Simulation summary

the Fe + Pd system (two neutral atoms in free space) (lowest electronic state found, classical scattering by the repulsive part of the potential, by centre-of-mass energy) was studied in scalar-relativistic r2SCAN (remark: not checked against measurements), where its momentum-transfer cross section at 100 eV equals 3.85 Å², its momentum-transfer cross section at 300 eV equals 2.44 Å², its momentum-transfer cross section at 1000 eV equals 1.38 Å² and its momentum-transfer cross section at 3000 eV equals 0.746 Å². Within scalar-relativistic r2SCAN, the F + Mn system (two neutral atoms in free space) (lowest electronic state found, classical scattering by the repulsive part of the potential, by centre-of-mass energy) (remark: not checked against measurements) is found to have a momentum-transfer cross section at 100 eV of 2.19 Å², a momentum-transfer cross section at 300 eV of 1.24 Å², a momentum-transfer cross section at 1000 eV of 0.619 Å² and a momentum-transfer cross section at 3000 eV of 0.271 Å². the As + In system (two neutral atoms in free space) (lowest electronic state found, classical scattering by the repulsive part of the potential, by centre-of-mass energy) was studied in scalar-relativistic PBE0 (remark: not checked against measurements), where its momentum-transfer cross section at 100 eV equals 4.54 Å², its momentum-transfer cross section at 300 eV equals 2.94 Å², its momentum-transfer cross section at 1000 eV equals 1.65 Å² and its momentum-transfer cross section at 3000 eV equals 0.863 Å². Within scalar-relativistic Hartree-Fock, an isolated pair of neutral Sn and Ba atoms (lowest electronic state found, classical scattering by the repulsive part of the potential, by centre-of-mass energy) (remark: not checked against measurements) is found to have a momentum-transfer cross section at 100 eV of 6.25 Å², a momentum-transfer cross section at 300 eV of 3.85 Å², a momentum-transfer cross section at 1000 eV of 2.15 Å² and a momentum-transfer cross section at 3000 eV of 1.14 Å². Within scalar-relativistic CCSD(T), the He + Zn system (two neutral atoms in free space) (lowest electronic state found, classical scattering by the repulsive part of the potential, by centre-of-mass energy) (remark: not checked against measurements) is found to have a momentum-transfer cross section at 100 eV of 1.25 Å², a momentum-transfer cross section at 300 eV of 0.585 Å², a momentum-transfer cross section at 1000 eV of 0.229 Å² and a momentum-transfer cross section at 3000 eV of 0.0831 Å². Within scalar-relativistic CCSD(T), the Sb + Pb system (two neutral atoms in free space) (lowest electronic state found, classical scattering by the repulsive part of the potential, by centre-of-mass energy) (remark: not checked against measurements) is found to have a momentum-transfer cross section at 100 eV of 5.98 Å² and a momentum-transfer cross section at 300 eV of 3.98 Å². the Kr + I system (two neutral atoms in free space) (lowest electronic state found, classical scattering by the repulsive part of the potential, by centre-of-mass energy) was studied in scalar-relativistic PBE0 (remark: not checked against measurements), where its momentum-transfer cross section at 100 eV equals 5.66 Å², its momentum-transfer cross section at 300 eV equals 3.42 Å², its momentum-transfer cross section at 1000 eV equals 1.85 Å² and its momentum-transfer cross section at 3000 eV equals 0.963 Å². Within scalar-relativistic CCSD(T), an isolated pair of neutral He and Hg atoms (lowest electronic state found, classical scattering by the repulsive part of the potential, by centre-of-mass energy) (remark: not checked against measurements) is found to have a momentum-transfer cross section at 100 eV of 1.86 Å², a momentum-transfer cross section at 300 eV of 0.958 Å², a momentum-transfer cross section at 1000 eV of 0.415 Å² and a momentum-transfer cross section at 3000 eV of 0.165 Å². Within scalar-relativistic MP2, the F + Ru system (two neutral atoms in free space) (lowest electronic state found, classical scattering by the repulsive part of the potential, by centre-of-mass energy) (remark: not checked against measurements) is found to have a momentum-transfer cross section at 100 eV of 2.70 Å², a momentum-transfer cross section at 300 eV of 1.64 Å², a momentum-transfer cross section at 1000 eV of 0.860 Å² and a momentum-transfer cross section at 3000 eV of 0.399 Å². Within scalar-relativistic MP2, the Sb + Pt system (two neutral atoms in free space) (lowest electronic state found, classical scattering by the repulsive part of the potential, by centre-of-mass energy) (remark: not checked against measurements) is found to have a momentum-transfer cross section at 100 eV of 5.68 Å² and a momentum-transfer cross section at 300 eV of 3.80 Å². the V + Cs system (two neutral atoms in free space) (lowest electronic state found, classical scattering by the repulsive part of the potential, by centre-of-mass energy) was studied in scalar-relativistic LDA (remark: not checked against measurements), where its momentum-transfer cross section at 100 eV equals 4.68 Å², its momentum-transfer cross section at 300 eV equals 2.87 Å², its momentum-transfer cross section at 1000 eV equals 1.49 Å² and its momentum-transfer cross section at 3000 eV equals 0.772 Å². Within scalar-relativistic PBE0, an isolated pair of neutral Se and Re atoms (lowest electronic state found, classical scattering by the repulsive part of the potential, by centre-of-mass energy) (remark: not checked against measurements) is found to have a momentum-transfer cross section at 100 eV of 4.77 Å², a momentum-transfer cross section at 300 eV of 3.09 Å², a momentum-transfer cross section at 1000 eV of 1.74 Å² and a momentum-transfer cross section at 3000 eV of 0.974 Å². Within scalar-relativistic PBE0, the K + Cu system (two neutral atoms in free space) (lowest electronic state found, classical scattering by the repulsive part of the potential, by centre-of-mass energy) (remark: not checked against measurements) is found to have a momentum-transfer cross section at 100 eV of 3.19 Å², a momentum-transfer cross section at 300 eV of 1.88 Å², a momentum-transfer cross section at 1000 eV of 1.00 Å² and a momentum-transfer cross section at 3000 eV of 0.491 Å². Within scalar-relativistic PBE0, the S + Ag system (two neutral atoms in free space) (lowest electronic state found, classical scattering by the repulsive part of the potential, by centre-of-mass energy) (remark: not checked against measurements) is found to have a momentum-transfer cross section at 100 eV of 3.75 Å², a momentum-transfer cross section at 300 eV of 2.35 Å², a momentum-transfer cross section at 1000 eV of 1.25 Å² and a momentum-transfer cross section at 3000 eV of 0.605 Å². Within scalar-relativistic CCSD(T), the Br + Y system (two neutral atoms in free space) (lowest electronic state found, classical scattering by the repulsive part of the potential, by centre-of-mass energy) (remark: not checked against measurements; less sure, as one determinant describes the pair poorly) is found to have a momentum-transfer cross section at 100 eV of 4.96 Å², a momentum-transfer cross section at 300 eV of 2.97 Å², a momentum-transfer cross section at 1000 eV of 1.53 Å² and a momentum-transfer cross section at 3000 eV of 0.809 Å². the Mg + Zn system (two neutral atoms in free space) (lowest electronic state found, classical scattering by the repulsive part of the potential, by centre-of-mass energy) was studied in scalar-relativistic r2SCAN (remark: not checked against measurements), where its momentum-transfer cross section at 100 eV equals 2.89 Å², its momentum-transfer cross section at 300 eV equals 1.71 Å², its momentum-transfer cross section at 1000 eV equals 0.821 Å² and its momentum-transfer cross section at 3000 eV equals 0.376 Å². the C + Cl system (two neutral atoms in free space) (lowest electronic state found, classical scattering by the repulsive part of the potential, by centre-of-mass energy) was studied in scalar-relativistic MP2 (remark: not checked against measurements), where its momentum-transfer cross section at 100 eV equals 2.01 Å², its momentum-transfer cross section at 300 eV equals 1.06 Å², its momentum-transfer cross section at 1000 eV equals 0.423 Å² and its momentum-transfer cross section at 3000 eV equals 0.161 Å². Within scalar-relativistic LDA, the Kr + Lu system (two neutral atoms in free space) (lowest electronic state found, classical scattering by the repulsive part of the potential, by centre-of-mass energy) (remark: not checked against measurements) is found to have a momentum-transfer cross section at 100 eV of 5.04 Å², a momentum-transfer cross section at 300 eV of 3.14 Å², a momentum-transfer cross section at 1000 eV of 1.75 Å² and a momentum-transfer cross section at 3000 eV of 0.975 Å². Within scalar-relativistic ωB97M-V, the K + Tl system (two neutral atoms in free space) (lowest electronic state found, classical scattering by the repulsive part of the potential, by centre-of-mass energy) (remark: not checked against measurements) is found to have a momentum-transfer cross section at 100 eV of 4.86 Å², a momentum-transfer cross section at 300 eV of 2.92 Å², a momentum-transfer cross section at 1000 eV of 1.57 Å² and a momentum-transfer cross section at 3000 eV of 0.814 Å². Within scalar-relativistic CCSD(T), a free pair of neutral calcium atoms (lowest electronic state found, classical scattering by the repulsive part of the potential, by centre-of-mass energy) (remark: not checked against measurements; less sure, as one determinant describes the pair poorly) is found to have a momentum-transfer cross section at 100 eV of 3.72 Å², a momentum-transfer cross section at 300 eV of 2.03 Å², a momentum-transfer cross section at 1000 eV of 0.963 Å² and a momentum-transfer cross section at 3000 eV of 0.427 Å². the Ir + Bi system (two neutral atoms in free space) (lowest electronic state found, classical scattering by the repulsive part of the potential, by centre-of-mass energy) was studied in scalar-relativistic Hartree-Fock (remark: not checked against measurements), where its momentum-transfer cross section at 100 eV equals 6.24 Å², its momentum-transfer cross section at 300 eV equals 4.12 Å², its momentum-transfer cross section at 1000 eV equals 2.42 Å² and its momentum-transfer cross section at 3000 eV equals 1.39 Å². the Cr + Ag system (two neutral atoms in free space) (lowest electronic state found, classical scattering by the repulsive part of the potential, by centre-of-mass energy) was studied in scalar-relativistic MP2 (remark: not checked against measurements; less sure, as one determinant describes the pair poorly), where its momentum-transfer cross section at 100 eV equals 4.05 Å², its momentum-transfer cross section at 300 eV equals 2.50 Å², its momentum-transfer cross section at 1000 eV equals 1.39 Å² and its momentum-transfer cross section at 3000 eV equals 0.733 Å². the Tc + Ag system (two neutral atoms in free space) (lowest electronic state found, classical scattering by the repulsive part of the potential, by centre-of-mass energy) was studied in scalar-relativistic ωB97M-V (remark: not checked against measurements), where its momentum-transfer cross section at 100 eV equals 4.85 Å², its momentum-transfer cross section at 300 eV equals 3.12 Å², its momentum-transfer cross section at 1000 eV equals 1.82 Å² and its momentum-transfer cross section at 3000 eV equals 0.994 Å². the O + As system (two neutral atoms in free space) (lowest electronic state found, classical scattering by the repulsive part of the potential, by centre-of-mass energy) was studied in scalar-relativistic r2SCAN (remark: not checked against measurements), where its momentum-transfer cross section at 100 eV equals 2.46 Å², its momentum-transfer cross section at 300 eV equals 1.46 Å², its momentum-transfer cross section at 1000 eV equals 0.679 Å² and its momentum-transfer cross section at 3000 eV equals 0.304 Å². the H + Ba system (two neutral atoms in free space) (lowest electronic state found, classical scattering by the repulsive part of the potential, by centre-of-mass energy) was studied in scalar-relativistic CCSD(T) (remark: not checked against measurements), where its momentum-transfer cross section at 100 eV equals 1.42 Å² and its momentum-transfer cross section at 300 eV equals 0.632 Å². Within scalar-relativistic PBE0, the Li + Bi system (two neutral atoms in free space) (lowest electronic state found, classical scattering by the repulsive part of the potential, by centre-of-mass energy) (remark: not checked against measurements) is found to have a momentum-transfer cross section at 100 eV of 2.49 Å², a momentum-transfer cross section at 300 eV of 1.34 Å², a momentum-transfer cross section at 1000 eV of 0.584 Å² and a momentum-transfer cross section at 3000 eV of 0.244 Å². Within scalar-relativistic r2SCAN, the C + Sb system (two neutral atoms in free space) (lowest electronic state found, classical scattering by the repulsive part of the potential, by centre-of-mass energy) (remark: not checked against measurements) is found to have a momentum-transfer cross section at 100 eV of 2.87 Å², a momentum-transfer cross section at 300 eV of 1.62 Å², a momentum-transfer cross section at 1000 eV of 0.775 Å² and a momentum-transfer cross section at 3000 eV of 0.335 Å². the B + Cs system (two neutral atoms in free space) (lowest electronic state found, classical scattering by the repulsive part of the potential, by centre-of-mass energy) was studied in scalar-relativistic MP2 (remark: not checked against measurements; the basis may hold a barely bound electron too tightly), where its momentum-transfer cross section at 1000 eV equals 0.742 Å² and its momentum-transfer cross section at 3000 eV equals 0.309 Å². an isolated pair of neutral Ne and Cl atoms (lowest electronic state found, classical scattering by the repulsive part of the potential, by centre-of-mass energy) was studied in scalar-relativistic MP2 (remark: not checked against measurements; less sure, as one determinant describes the pair poorly), where its momentum-transfer cross section at 1000 eV equals 0.601 Å² and its momentum-transfer cross section at 3000 eV equals 0.238 Å². the Li + Ta system (two neutral atoms in free space) (lowest electronic state found, classical scattering by the repulsive part of the potential, by centre-of-mass energy) was studied in scalar-relativistic ωB97M-V (remark: not checked against measurements), where its momentum-transfer cross section at 100 eV equals 2.10 Å², its momentum-transfer cross section at 300 eV equals 1.13 Å², its momentum-transfer cross section at 1000 eV equals 0.512 Å² and its momentum-transfer cross section at 3000 eV equals 0.216 Å². an isolated pair of neutral Ba and Au atoms (lowest electronic state found, classical scattering by the repulsive part of the potential, by centre-of-mass energy) was studied in scalar-relativistic r2SCAN (remark: not checked against measurements), where its momentum-transfer cross section at 100 eV equals 5.81 Å², its momentum-transfer cross section at 300 eV equals 3.88 Å², its momentum-transfer cross section at 1000 eV equals 2.30 Å² and its momentum-transfer cross section at 3000 eV equals 1.29 Å². the Cd + Sb system (two neutral atoms in free space) (lowest electronic state found, classical scattering by the repulsive part of the potential, by centre-of-mass energy) was studied in scalar-relativistic PBE0 (remark: not checked against measurements), where its momentum-transfer cross section at 100 eV equals 5.44 Å², its momentum-transfer cross section at 300 eV equals 3.58 Å², its momentum-transfer cross section at 1000 eV equals 2.02 Å² and its momentum-transfer cross section at 3000 eV equals 1.10 Å².